Computed values

trigonal V$_{2}$Os (space group P$\bar{3}$m1)
functional: WC
calculated E$_{g}$: 0.00 eV

monoclinic NiAgCu$_{6}$ (space group P2/m)
functional: HSE06 hybrid DFT
calculated E$_{g}$: 0.00 eV

tetragonal MgAu$_{5}$Sn (space group P4/mmm)
functional: HSE06 hybrid DFT
calculated E$_{g}$: 0.00 eV

triclinic MgGa$_{2}$SSe$_{3}$ (space group P1), uniaxially strained by -1% along [001]
functional: HSE06 hybrid DFT
calculated E$_{g}$: 3.09 eV

Cd2TaN3 (space group C2/m), +2.4% uniaxial strain along [100], other dimensions held
functional: HSE06 hybrid DFT
calculated E$_{g}$: 2.11 eV

trigonal NaInHfF$_{6}$ (space group P312)
functional: HSE06 hybrid DFT
calculated E$_{g}$: 5.19 eV

NaCrS2 (space group P-3m1), on the lattice of NaRhS2
functional: LC-ωPBE
calculated E$_{g}$: 7.12 eV

C10H4F2O2S (space group Pnma), at 3 GPa
functional: rVV10
calculated E$_{g}$: 2.79 eV

monoclinic TiCr$_{2}$S$_{6}$ (space group C2/m), uniaxially strained by -1.5% along [010]
functional: HSE06 hybrid DFT
calculated E$_{g}$: 0.00 eV

Cu2CdSnTe4 (space group I-42m), +2.4% biaxial strain in the (110) plane, other dimensions held
functional: r2SCAN meta-GGA
calculated E$_{g}$: 0.00 eV

tetragonal PdN$_{2}$F$_{14}$ (space group I4/m)
functional: DD-RSH-CAM
calculated E$_{g}$: 9.64 eV

cubic Pb$_{3}$ZnSe$_{4}$ (space group P$\bar{4}$3m)
functional: LMBJ
calculated E$_{g}$: 0.92 eV